Crystal & Space group & Case & Method & Remark & Result \\
\hline
GaAlPAs & R3m & - & PBEsol & doubtful & ε$_{s}$ 12.6 \\
intermetallic EuYRu$_{4}$Al$_{6}$ & P6/mmm, hexagonal & [1$\bar{1}$00]–[0001] shear strain: +2.25% & PBEsol & - & mean nearest-neighbour distance 2.621 Å; shortest center-to-vertex distance in the Eu coordination polyhedron 3.130 Å; longest Eu–X distance (X = first-shell neighbor) 3.403 Å \\
hexagonal Ni$_{2}$In & P6$_{3}$/mmc, hexagonal & - & revTPSS & - & formation energy per atom -0.04 eV/atom \\
Sb$_{2}$RuFeO$_{6}$ & C2/m, monoclinic & - & PBEsol & - & density of states N(E) averaged over approximately E$_{F}$ ± 0.2 eV 0.697 states/eV per atom; spin polarization near E$_{F}$ -34.54 %; largest single-site spin moment (m$_{max}$) 3.183 Bohr magnetons \\
ordered CsTlBr$_{1.5}$Cl$_{1.5}$ & Fmm2, orthorhombic & ε_[010] = +0.8%, uniaxial & r2SCAN & - & average electron effective mass 0.28 m_0 \\
scandium gallium aluminum oxide (ScGa$_{2}$AlO$_{6}$) & Cm, monoclinic & - & PBEsol & - & ρ$_{calc}$ 4.672 g/cm^3; mean nearest-neighbour distance 1.849 Å; a 12.47 Å; unit-cell parameter b 3.080 Å; unit-cell edge length c 5.839 Å; lattice parameter β (conventional cell) 103.0 ° \\
ordered Na$_{0.5}$Li$_{0.5}$AlO$_{2}$ & C222$_{1}$, orthorhombic & - & PBEsol & - & mean atomic volume 11.6 Å³/atom \\
MoBC & P$\bar{6}$m2, hexagonal & - & PBEsol & - & formation energy per atom 0.31 eV/atom \\
ordered GaTe$_{0.25}$Se$_{0.5}$S$_{0.25}$ & P3m1, trigonal & - & PET-MAD-S 1.6+D3(BJ) (machine-learned potential) & - & elastic modulus C$_{44}$ 9.89 GPa \\
PbFCl-type CaFI & - & - & PBEsol & - & elastic modulus C$_{33}$ 17.06 GPa; elastic modulus C$_{44}$ 9.13 GPa; Voigt-Reuss-Hill Poisson ratio ν$_{VRH}$ 0.211; polycrystalline longitudinal sound velocity 3.078 km s⁻¹; transverse sound velocity v$_{t}$ of the polycrystalline aggregate 1.862 km s⁻¹; θ$_{D}$ from elastic constants 213.2 K \\
barium tin lead oxide (Ba$_{2}$SnPbO$_{6}$) & P4/mmm, tetragonal & (100) in-plane biaxial strain of -3%, no out-of-plane cell relaxation & PET-MAD-S 1.6 (machine-learned potential) & - & energy relative to the unstrained structure 30.76 meV per atom; avg. in-plane stress (+ = tension) -11.88 GPa \\
L12 PdCu$_{3}$ & - & - & PBE & - & density of states N(E) averaged over approximately E$_{F}$ ± 0.2 eV 0.370 states/eV per atom \\